Simulation summary

HfAg3 (P4/nmm) by r2SCAN meta-GGA → shear modulus 32 GPa, Young's modulus 88 GPa
Ga4Sb2SeSi (I-42m, tetragonal) by perturbation theory (r2SCAN) → electronic permittivity, as AMSET was given it 13.2